Computed values

Q: What does MEAM (force field) give for L11 NiCu?
A: The ΔE (vs. P6̄m2 phase) is -14.59 meV per atom.